First-principles data

| Crystal | Symmetry | System | Method | Result |
|---|---|---|---|---|
| CrMnSi4 | #21 | double counting: fixed, bands: r2scan, kelvin: 600 | r2SCAN+DMFT at 600 K with a fixed double counting | sensitivity of the electrical resistivity to a factor-of-ten decrease in the assumed scattering rate 37 %; electronic thermal conductivity κe in the paramagnetic state at 600 K from DMFT 3.2 W/(m K) |
| MnRu4Ga2Ge6 | #98 | double counting: fixed, bands: r2scan, kelvin: 600 | r2SCAN+DMFT at 600 K with a fixed double counting | sensitivity of the electrical resistivity to a factor-of-ten decrease in the assumed scattering rate 19 %; electronic thermal conductivity κe in the paramagnetic state at 600 K from DMFT 1.6 W/(m K) |
| MnIr4Ga6Ge2 | #98 | double counting: fixed, bands: r2scan, kelvin: 600 | r2SCAN+DMFT at 600 K with a fixed double counting | sensitivity of the electrical resistivity to a factor-of-ten decrease in the assumed scattering rate 30 %; electronic thermal conductivity κe in the paramagnetic state at 600 K from DMFT 3.6 W/(m K) |
| MnCu7 | #12 | - | r2SCAN+DMFT at 600 K with a fixed double counting | sensitivity of the electrical resistivity to a factor-of-ten decrease in the assumed scattering rate 14 %; S²σ (paramagnetic, DMFT, T = 600 K) 10.8 μW/(cm K²); electronic thermal conductivity κe in the paramagnetic state at 600 K from DMFT 22.0 W/(m K) |
| hexagonal Mn3Sn | P63/mmc | - | r2SCAN+DMFT at 600 K with a fixed double counting | sensitivity of the electrical resistivity to a factor-of-ten decrease in the assumed scattering rate 0.00 %; S²σ (paramagnetic, DMFT, T = 600 K) 0.1 μW/(cm K²); electronic thermal conductivity κe in the paramagnetic state at 600 K from DMFT 7.0 W/(m K) |
| BaRu2Sb2 | #139 | double counting: fixed, bands: r2scan, kelvin: 600 | r2SCAN+DMFT at 600 K with a fixed double counting | sensitivity of the electrical resistivity to a factor-of-ten decrease in the assumed scattering rate 89 % |
| Fe3Co2Ir3 | R-3m | - | r2SCAN+DMFT at 600 K with a fixed double counting | sensitivity of the electrical resistivity to a factor-of-ten decrease in the assumed scattering rate 17 %; S²σ (paramagnetic, DMFT, T = 600 K) 0.0 μW/(cm K²); electronic thermal conductivity at 600 K from DMFT 24.5 W/(m K) |
| HoSc2Fe9 | R-3m | - | r2SCAN+DMFT at 600 K with a fixed double counting | sensitivity of the electrical resistivity to a factor-of-ten decrease in the assumed scattering rate 7 %; electronic thermal conductivity κe in the paramagnetic state at 600 K from DMFT 13.3 W/(m K) |
| MnFeRu2Ga2 | #164 | double counting: fixed, bands: r2scan, kelvin: 600 | r2SCAN+DMFT at 600 K with a fixed double counting | sensitivity of the electrical resistivity to a factor-of-ten decrease in the assumed scattering rate 7 %; S²σ (paramagnetic, DMFT, T = 600 K) 0.0 μW/(cm K²); electronic thermal conductivity κe in the paramagnetic state at 600 K from DMFT 9.9 W/(m K) |
| FeZn3 | P63/mmc | double counting: fixed, bands: r2scan, kelvin: 600 | r2SCAN+DMFT at 600 K with a fixed double counting | sensitivity of the electrical resistivity to a factor-of-ten decrease in the assumed scattering rate 20 %; electronic thermal conductivity κe in the paramagnetic state at 600 K from DMFT 12.0 W/(m K) |
| Ta9Fe21Al10 | #123 | - | r2SCAN+DMFT at 600 K with a fixed double counting | sensitivity of the electrical resistivity to a factor-of-ten decrease in the assumed scattering rate 8 %; electronic thermal conductivity κe in the paramagnetic state at 600 K from DMFT 0.7 W/(m K) |
| cubic perovskite BaRuO3 | Pm-3m | double counting: following, bands: r2scan, kelvin: 600 | r2SCAN+DMFT at 600 K | sensitivity of the electrical resistivity to a factor-of-ten decrease in the assumed scattering rate 30 %; electronic thermal conductivity κe in the paramagnetic state at 600 K from DMFT 7.7 W/(m K) |
| Mn3Cu2As3 | I4/mmm | double counting: fixed, bands: r2scan, kelvin: 600 | r2SCAN+DMFT at 600 K with a fixed double counting | sensitivity of the electrical resistivity to a factor-of-ten decrease in the assumed scattering rate 5 %; S²σ (paramagnetic, DMFT, T = 600 K) 0.1 μW/(cm K²); electronic thermal conductivity κe in the paramagnetic state at 600 K from DMFT 7.1 W/(m K) |
| MnIrO4 | #65 | double counting: following, bands: r2scan, kelvin: 600 | r2SCAN+DMFT at 600 K | sensitivity of the electrical resistivity to a factor-of-ten decrease in the assumed scattering rate 74 % |
| Ti2MnCo3Sb3 | #44 | j: 1.1, double counting: fixed, bands: r2scan, kelvin: 600 | r2SCAN+DMFT at 600 K with J = 1.1 eV and a fixed double counting | sensitivity of the electrical resistivity to a factor-of-ten decrease in the assumed scattering rate 12 %; S²σ (paramagnetic, DMFT, T = 600 K) 3.3 μW/(cm K²); electronic thermal conductivity κe in the paramagnetic state at 600 K from DMFT 2.0 W/(m K) |
| La4Rh6O19 | I23 | double counting: following, bands: r2scan, kelvin: 600 | r2SCAN+DMFT at 600 K | sensitivity of the electrical resistivity to a factor-of-ten decrease in the assumed scattering rate 38 %; electronic thermal conductivity κe in the paramagnetic state at 600 K from DMFT 2.2 W/(m K) |
| CoPt2 | I4/mmm | double counting: fixed, bands: r2scan, kelvin: 600 | r2SCAN+DMFT at 600 K with a fixed double counting | sensitivity of the electrical resistivity to a factor-of-ten decrease in the assumed scattering rate 34 %; electronic thermal conductivity κe in the paramagnetic state at 600 K from DMFT 46.2 W/(m K) |
| V2Mn3Fe4Si3 | #164 | double counting: fixed, bands: r2scan, kelvin: 600 | r2SCAN+DMFT at 600 K with a fixed double counting | sensitivity of the electrical resistivity to a factor-of-ten decrease in the assumed scattering rate 9 %; S²σ (paramagnetic, DMFT, T = 600 K) 1.8 μW/(cm K²); electronic thermal conductivity κe in the paramagnetic state at 600 K from DMFT 2.1 W/(m K) |
| FeZn | #123 | double counting: fixed, bands: r2scan, kelvin: 600 | r2SCAN+DMFT at 600 K with a fixed double counting | sensitivity of the electrical resistivity to a factor-of-ten decrease in the assumed scattering rate 14 %; S²σ (paramagnetic, DMFT, T = 600 K) 0.1 μW/(cm K²); electronic thermal conductivity κe in the paramagnetic state at 600 K from DMFT 12.7 W/(m K) |
| CaLa3Rh4O14 | #166 | double counting: fixed, bands: r2scan, kelvin: 600 | r2SCAN+DMFT at 600 K with a fixed double counting | sensitivity of the electrical resistivity to a factor-of-ten decrease in the assumed scattering rate 45 %; electronic thermal conductivity κe in the paramagnetic state at 600 K from DMFT 4.0 W/(m K) |
| V2Mn5Co2Al3 | #107 | - | r2SCAN+DMFT at 600 K with a fixed double counting | sensitivity of the electrical resistivity to a factor-of-ten decrease in the assumed scattering rate 26 %; S²σ (paramagnetic, DMFT, T = 600 K) 0.7 μW/(cm K²); electronic thermal conductivity κe in the paramagnetic state at 600 K from DMFT 7.0 W/(m K) |